First-principles data

| crystal | case | functional | remark | result |
|---|---|---|---|---|
| amorphous InGaZnO4 of low density (4.75 g/cm³) | O atom (bonded to 1 In and 2 Ga at 1.79 to 2.08 Å), defect-free, quenched sample 7 | LAK on r²SCAN geometries | such values missed their lab check; a learned potential made the glass | nuclear quadrupole coupling constant C_Q of ¹⁷O 4.10 MHz |
| a-InGaZnO (In:Ga:Zn = 1:2:1) | O atom (bonded to 2 Ga and 1 Zn; 2.52 Å from the defect) at interstitial H (charge -1; as H on metal; nearest metals Ga at 1.7 Å, Zn at 1.7 Å, Ga at 2.5 Å, Zn at 2.7 Å and Ga at 3.0 Å) | LAK on r²SCAN geometries | such values missed their lab check; a learned potential made the glass; usually not the lowest form at this charge; includes a lasting rearrangement of the glass | nuclear quadrupole coupling constant C_Q of ¹⁷O 4.43 MHz |
| a-InGaZnO (In:Ga:Zn = 1:4:1) | O atom (bonded to 2 Ga and 1 Zn at 1.82 to 2.01 Å), sample 2, generated by quenching, no defect introduced | LAK on r²SCAN geometries | such values missed their lab check; a learned potential made the glass | nuclear quadrupole coupling constant C_Q of ¹⁷O 4.68 MHz |
| a-InGaZnO (In:Ga:Zn = 2:2:1) | O atom (bonded to 4 In; 4.00 Å from the defect) at interstitial H (charge -1; as a hydroxyl; nearest metals Zn at 2.4 Å, In at 2.7 Å, In at 2.8 Å, Ga at 2.9 Å and In at 3.1 Å) | HSE06 on r²SCAN geometries | such values missed their lab check; a learned potential made the glass; metals trap two of the electrons, and in HSE06 such forms are almost never as stable as charge +1 | nuclear quadrupole coupling constant C_Q of ¹⁷O 2.51 MHz |
| amorphous In-Zn oxide (In:Zn = 1:3) | O atom (bonded to 1 In and 3 Zn at 2.04 to 2.12 Å), defect-free, quenched sample 3 | r²SCAN with semicore states | such values missed their lab check; a learned potential made the glass | nuclear quadrupole coupling constant C_Q of ¹⁷O -2.31 MHz |
| amorphous In-Ga-Zn oxide (In:Ga:Zn = 4:1:1) | O atom (of a hydroxyl; neighbours Ga at 1.96 Å (which has 4 O), In at 2.28 Å (5 O), In at 2.35 Å (5 O); H at 0.972 Å; 0.97 Å from the defect) at interstitial H (charge +1; as a hydroxyl; nearest metals Ga at 2.4 Å, In at 2.7 Å, In at 2.7 Å, Ga at 2.9 Å and Ga at 3.1 Å) | DFT (r2SCAN) | such values missed their lab check; a learned potential made the glass | nuclear quadrupole coupling constant C_Q of ¹⁷O -6.16 MHz; EFG asymmetry parameter η 0.78 |
| a-InGaZnO (In:Ga:Zn = 1:1:2) | O atom (bonded to 4 Zn at 1.92 to 2.09 Å), sample 2, generated by quenching, no defect introduced | DFT (r2SCAN) | such values missed their lab check; a learned potential made the glass | nuclear quadrupole coupling constant C_Q of ¹⁷O 2.39 MHz; EFG asymmetry parameter η 0.47 |
| amorphous In-Ga-Zn oxide (In:Ga:Zn = 4:2:3) | O atom (bonded to 2 In and 2 Zn; 3.39 Å from the defect) at an O vacancy holding one H (charge +1; as H on metal; the missing O was bonded to 3 In and 1 Zn; nearest metals In at 1.9 Å, Zn at 2.0 Å, In at 2.5 Å, In at 3.1 Å and Zn at 3.5 Å) | LAK on r²SCAN geometries | such values missed their lab check; a learned potential made the glass | nuclear quadrupole coupling constant C_Q of ¹⁷O -1.98 MHz |
| a-InGaZnO (In:Ga:Zn = 5:1:3) | O atom (bonded to 2 In and 1 Zn; to 3 In and 1 Zn without the defect; 1.63 Å from the defect) at interstitial H (charge +1; as a hydroxyl; nearest metals Zn at 2.3 Å, In at 2.6 Å, In at 2.7 Å, In at 2.8 Å and In at 2.9 Å) | LAK on r²SCAN geometries | such values missed their lab check; a learned potential made the glass; the sign means little, as η is near 1 | nuclear quadrupole coupling constant C_Q of ¹⁷O 2.93 MHz |
| a-InGaZnO (In:Ga:Zn = 10:1:1) | O atom (bonded to 4 In at 2.16 to 2.23 Å) (the lower in coupling of 2 such), sample 2, generated by quenching, no defect introduced | r²SCAN with semicore states | such values missed their lab check; a learned potential made the glass; the sign means little, as η is near 1 | nuclear quadrupole coupling constant C_Q of ¹⁷O -1.04 MHz |
| a-InGaZnO (In:Ga:Zn = 2:1:3) | O atom (bonded to 3 In and 1 Zn; 3.71 Å from the defect) at interstitial H (charge +1; as a hydroxyl; nearest metals Zn at 2.3 Å, Zn at 2.3 Å, Zn at 2.7 Å, Zn at 2.7 Å and Ga at 2.8 Å) | DFT (r2SCAN) | such values missed their lab check; a learned potential made the glass | nuclear quadrupole coupling constant C_Q of ¹⁷O 3.59 MHz; EFG asymmetry parameter η 0.13 |
| amorphous In-Ga-Zn oxide (In:Ga:Zn = 2:1:2) | O atom (bonded to 2 Ga and 1 Zn at 1.88 to 1.99 Å), defect-free, quenched sample 1 | LAK on r²SCAN geometries | such values missed their lab check; a learned potential made the glass | nuclear quadrupole coupling constant C_Q of ¹⁷O 4.20 MHz |